DFT results

Sr₅CuF₁₂ (space group Cmm2) by r2SCAN meta-GGA -> maximum on-site magnetic moment 0.76 μB, μ_0M 0.00 T, E(lowest non-FM order) − E(FM) -1 meV per magnetic atom